## BiSb₃S₃ in R3̄m, +2% biaxial strain in the (0001) plane
rVV10 results
density of states within about 0.4 eV of the Fermi level: 0.135 states/eV per atom
energy relative to the unstrained cell: 5.784 meV/atom
mean in-plane stress, positive in tension: 1.626 GPa

## Mo5Ge3 in I4/mcm, +1.5% uniaxial strain along [001], other dimensions held
hybrid DFT (HSE06) results
density of states within about 0.4 eV of the Fermi level: 0.515 states/eV per atom

## MnFe5Ni2 in P4/mmm
DFT (r2SCAN) results
density of states within about 0.4 eV of the Fermi level: 0.853 states/eV per atom
spin polarisation near the Fermi level: -65.90 %
largest spin moment on one atom: 3.219 μB
energy relative to the I4/mmm order: -1.979 meV/atom

## Ti15Cd6Bi2As in Fmmm
OFR2 results
density of states within about 0.4 eV of the Fermi level: 0.997 states/eV per atom

## ordered MgNi₅As₁.₅P₀.₅ in C2, -1.5% biaxial strain in the (010) plane
DFT-PBEsol results
density of states within about 0.4 eV of the Fermi level: 0.608 states/eV per atom
energy relative to the unstrained cell: 3.421 meV/atom
mean in-plane stress, positive in tension: -2.838 GPa

## Nb₂WTiO₈ in Cmmm
r2SCAN+D3(BJ) results
density of states within about 0.4 eV of the Fermi level: 0.371 states/eV per atom

## NbW3S3Se5 in P3m1
DFT (LDA) results
density of states within about 0.4 eV of the Fermi level: 0.255 states/eV per atom

## MgMnCoPt in P4₂/mmc
HSE12 results
density of states within about 0.4 eV of the Fermi level: 0.313 states/eV per atom
spin polarisation near the Fermi level: -33.57 %
largest spin moment on one atom: 4.108 μB

## Au₆Sn₂Bi₃Sb in Amm2, +1.6% uniaxial strain along [001]
optB88-vdW results
density of states within about 0.4 eV of the Fermi level: 0.426 states/eV per atom

## Ti5CrMn6 in Immm, at 10 GPa
DFT-PBEsol results
density of states within about 0.4 eV of the Fermi level: 0.873 states/eV per atom

## In4Ga3N6Sb in R3m
DFT (LDA) results
density of states within about 0.4 eV of the Fermi level: 0.103 states/eV per atom

## HfTa₂W₈ in C2/m, +1.5% uniaxial strain along [001]
HSEsol results
density of states within about 0.4 eV of the Fermi level: 0.405 states/eV per atom
energy relative to the unstrained cell: 3.421 meV/atom
uniaxial stress, positive in tension: 4.543 GPa

## ordered Hf₀.₅Zr₀.₅Co₂ in P3̄m1
OFR2 results
density of states within about 0.4 eV of the Fermi level: 1.236 states/eV per atom
spin polarisation near the Fermi level: -34.83 %
largest spin moment on one atom: 1.031 μB

## FePd₅Sb in P4/mmm
HSEsol results
density of states within about 0.4 eV of the Fermi level: 0.197 states/eV per atom
largest spin moment on one atom: 3.936 μB

## Ni₂In in Pnma, +1.5% uniaxial strain along [001]
WC results
density of states within about 0.4 eV of the Fermi level: 0.804 states/eV per atom

## ZrTi₂PdNi₃P₄ in Pm, +3% biaxial strain in the (001) plane
TM results
density of states within about 0.4 eV of the Fermi level: 0.463 states/eV per atom

## Sc₃SbTe₂ in C2/m, Immm order
DFT (r2SCAN) results
density of states within about 0.4 eV of the Fermi level: 0.636 states/eV per atom

## Sn₄Si₃ in R3m, +2% biaxial strain in the (0001) plane, other dimensions held
DFT (r2SCAN) results
density of states within about 0.4 eV of the Fermi level: 0.075 states/eV per atom
energy relative to the unstrained cell: 9.182 meV/atom
mean in-plane stress, positive in tension: 2.506 GPa

## WCr₂PtC in P4/mmm
hybrid DFT (HSE06) results
density of states within about 0.4 eV of the Fermi level: 0.389 states/eV per atom
largest spin moment on one atom: 2.357 μB

## Ni₈AuPdSn₂ in P3m1
DFT-PBEsol results
density of states within about 0.4 eV of the Fermi level: 1.187 states/eV per atom

## Al₅Zn in Pmma
r2SCAN-L results
density of states within about 0.4 eV of the Fermi level: 0.370 states/eV per atom

## MgLaYAl in P42/mmc
optB88-vdW results
density of states within about 0.4 eV of the Fermi level: 0.800 states/eV per atom

## SnZn₂SeS₂ in C2/m, on the lattice of SnNi2SeS2
DFT (r2SCAN) results
density of states within about 0.4 eV of the Fermi level: 0.131 states/eV per atom

## Mn₂Ga₂S₅ in P3̄m1, spins ferromagnetic
rev-vdW-DF2 results
density of states within about 0.4 eV of the Fermi level: 0.306 states/eV per atom
spin polarisation near the Fermi level: 3.82 %
largest spin moment on one atom: 4.039 μB

## Pb4Fe3O8I in P4/mmm, at 3 GPa
DFT (r2SCAN) results
density of states within about 0.4 eV of the Fermi level: 0.175 states/eV per atom
spin polarisation near the Fermi level: -64.99 %
largest spin moment on one atom: 4.081 μB

## InBi in P2/m, P2/m order with 42% unlike pairs
MS0 results
density of states within about 0.4 eV of the Fermi level: 0.495 states/eV per atom

## GaAl₅N₅Sb in P3m1, +0.75% biaxial strain in the (0001) plane
rev-vdW-DF2 results
density of states within about 0.4 eV of the Fermi level: 0.103 states/eV per atom
energy relative to the unstrained cell: 1.559 meV/atom
mean in-plane stress, positive in tension: 2.556 GPa

## Pb₃Si₁₃ in R3m
hybrid DFT (HSE06) results
density of states within about 0.4 eV of the Fermi level: 0.086 states/eV per atom

## Ti₉Al₃C₂N in P3̄m1, -3.6% biaxial strain in the (10-10) plane
DFT-PBEsol results
density of states within about 0.4 eV of the Fermi level: 0.693 states/eV per atom
energy relative to the unstrained cell: 37.01 meV/atom
mean in-plane stress, positive in tension: -12.17 GPa

## ordered SnS₁.₂Te₀.₈ in P3m1, +0.8% biaxial strain in the (0001) plane
TM results
density of states within about 0.4 eV of the Fermi level: 0.257 states/eV per atom

## Mg₆MnAs₂ in P6̄2m, P-62m order with 50% unlike pairs
r2SCAN+SOC results
density of states within about 0.4 eV of the Fermi level: 0.403 states/eV per atom
largest spin moment on one atom: 3.971 μB
largest orbital moment on one atom, in size: 0.009 μB

## NbSn₄S₆Se₄ in P3m1, +2.4% shear strain between [11-20] and [1-100]
r2SCAN+D3(BJ) results
density of states within about 0.4 eV of the Fermi level: 0.171 states/eV per atom
energy relative to the unstrained cell: 2.083 meV/atom
shear stress: 1.179 GPa